hybrid DFT (HSE06) gives substitutional Zr on the Y site (Zr_{Y}) in Y2Ba3O6 [I4/mmm, #139] a transition level ε(+/0) measured from the VBM of 3.47 eV and a transition level ε(+/0) measured down from the CBM of 0.51 eV.